At the PET-OMat-S+D3(BJ) (machine-learned potential) level, ZnBi2S4 (P-3m1) shows a formation energy of -0.38 eV per atom.

At the DFT-PBEsol level, F6 Fe1 Pt1 (P-31c, trigonal) (FM state) shows an atomic volume of 12.3 Å3/atom.

At the DFT-PBEsol level, Mn3Fe3Pt2Ni2 (P4mm) (at 6 GPa) shows an a of 2.687 Å, a lattice parameter c of 16.45 Å, a volumetric mass density of 11.75 g/cm3, a mean nearest-neighbor separation of 2.464 Å, a shortest Pt nearest-neighbour distance of 2.610 Å and a maximum distance from Pt to its first-shell neighbors of 2.687 Å.

At the r2SCAN+D3(BJ) level, ordered TaReS2.5Te1.5 (P3m1, trigonal) shows an atomic volume of 20.7 Å3/atom.

According to OFR2, Cd2SnGeP3As (Pc) (remark: doubtful: it includes the strain energy of another functional's geometry) has a formation energy of -0.08 eV per atom.

According to LDA (VWN), Li1 Rh1 Si1 Zr1 (F-43m, cubic) (remark: doubtful) has a harmonic average of the effective mass of holes over crystal directions of 0.954 m0.

According to rSCAN, ScZr2Au3Al3 (Amm2) (+2% biaxial strain in the (001) plane, other dimensions held) has a near-Fermi-level density of states (DOS, window half-width ≈ 0.2 eV) of 0.408 states/eV per atom.

At the PBEsol+DMFT level, MnSn2 (I4/mcm) (+1.2% biaxial strain in the (110) plane) shows a largest lasting magnetic moment of any d shell in the paramagnetic regime of 3.097 μB and a largest instantaneous d-electron local moment of 3.352 μB.

At the N12 level, Co1 Pt5 (Cmmm, orthorhombic) shows a near-Fermi-level density of states (DOS, window half-width ≈ 0.2 eV) of 1.349 states/eV per atom, a spin polarization near the Fermi level of -31.61 %, a maximum site-projected spin moment of 1.906 μB, a MCA energy (positive for easy-axis anisotropy) of 0.320 meV/atom, a K_u of 3.532 MJ/m³ and an orbital magnetic moment of the most magnetic element of 0.007 μB.

According to DFT (LDA), RbKNaSb (P-6m2) has a calculated smallest direct gap of 0.248 eV.

According to DFT-HSE06, N2 Se1 Ti2 (P-3m1, trigonal) has a formation energy of -1.43 eV per atom.

At the PET-OMat-S (machine-learned potential) level, CoFeAs (F-43m) (remark: doubtful: the cell is unstable against strain in DFT) shows an incompressibility of 143 GPa.

At the TASK level, C4H11NO2Te (Pmn2_1, orthorhombic) shows a harmonic average of the effective mass of holes over crystal directions of 1.673 m0.

According to MEAM (force field), Cr1 Ni8 (I4/mmm, tetragonal) has a wavenumber of the lowest-lying optical phonon at the Brillouin zone centre (negative if imaginary) of 176.5 cm⁻¹.

At the DFT-PBEsol level, Mg1 Pb3 S2 Se1 Te1 (I4mm, tetragonal) (-0.8% [110] uniaxial strain) shows a lowest photon energy hν with α ≥ 10 μm⁻¹ of 1.403 eV, an optical reflectivity at a wavelength of 589 nm of 49.02 %, a n(589 nm) of 4.783, an extinction coefficient at 589 nm of 2.022, a n(193 nm) of 1.240 and an extinction coefficient at 193 nm of 1.965.

According to DFT-PBEsol, Na1 Rh1 Se2 (R-3m, rhombohedral) has a harmonic average of the effective mass of holes over crystal directions of 1.496 m0, a polycrystalline shear modulus in the Voigt-Reuss-Hill approximation of 28.09 GPa, a Young's modulus (Voigt–Reuss–Hill average) of 72.60 GPa, an elastic stiffness c11 of 130.7 GPa and an elastic stiffness c12 of 45.23 GPa.

According to optB88-vdW, IrPd2 (Pnma) has a calculated band gap E_g of 0.00 eV.

According to MACE-MPA-0 (machine-learned potential), Mo1 N2 Zr1 (P4/mmm, tetragonal) has an elastic stiffness c44 of 57.44 GPa, a VRH Poisson's ratio of 0.354, a polycrystalline longitudinal sound velocity of 7.154 km/s, an isotropic aggregate V_S of 3.399 km/s and a θ_D^el of 507.2 K.

According to r2SCAN0, B4 N3 P1 (Amm2, orthorhombic) has an atomic volume of 7.2 Å3/atom.

At the DFT-r2SCAN level, Be1 Li2 Se4 Sn1 (I-4, tetragonal) (at p = 0.5 GPa) shows an atomic volume of 22.7 Å3/atom.

According to DFT-PBEsol, Al2 As1 B1 Sb2 (P3m1, trigonal) has a calculated band gap E_g of 0.00 eV.

At the DFT-PBEsol level, Al1 F6 Tl1 (R-3, rhombohedral) shows an ε_s of 6.8.

According to PBEsol+DMFT, CrB3 (R-3m) has a largest lasting magnetic moment of any d shell in the paramagnetic regime of 0.051 μB, a largest instantaneous d-electron local moment of 1.849 μB and a quasiparticle mass enhancement 1/Z of 1.160.

At the rVV10 level, C10H6S2 (P-1, triclinic) (at p = 3 GPa) (remark: without LO-TO splitting) shows a highest phonon wavenumber at q = 0 (without LO–TO splitting) of 3198 cm⁻¹.

According to DFT-r2SCAN, As2 Cu1 Ga3 Se2 (P-4m2, tetragonal) has a θ_D^el of 314.4 K.

According to vdW-DF-C09, ZrSnSe2S2 (P-4) (+2.4% biaxial strain in the (110) plane) has an atomic volume of 28.2 Å3/atom.

According to DFT-HSE06, BaCaMn4Bi4 (Pm) (remark: not the ground state) has a near-Fermi-level density of states (DOS, window half-width ≈ 0.2 eV) of 0.275 states/eV per atom, a spin polarization near the Fermi level of 44.48 % and a maximum site-projected spin moment of 4.281 μB.

At the DFT-PBEsol level, C1 Ga1 Mn1 V1 (P-6m2, hexagonal) shows an atomic volume of 11.2 Å3/atom.

At the DFT-r2SCAN level, Ba2 Bi1 Mg2 O1 P1 (Cm, monoclinic) shows an atomic volume of 26.1 Å3/atom.

According to MACE-MPA-0 (machine-learned potential), YLiO2 (P63/mmc) has a polycrystalline shear modulus in the Voigt-Reuss-Hill approximation of 23.02 GPa, a Young's modulus (Voigt–Reuss–Hill average) of 63.75 GPa, an elastic stiffness c11 of 168.0 GPa, an elastic stiffness c12 of 50.94 GPa, an elastic stiffness c13 of 44.82 GPa and an elastic stiffness c33 of 218.2 GPa.

According to DFT (LDA), Ag1 Ca1 (Pm-3m, cubic) has an elastic stiffness c44 of 26.71 GPa, a VRH Poisson's ratio of 0.311, a polycrystalline longitudinal sound velocity of 3.805 km/s, an isotropic aggregate V_S of 1.991 km/s and a θ_D^el of 233.9 K.

According to HSE12, Ti3MoCo2Si2Ge (Ima2) has a calculated band gap E_g of 0.00 eV.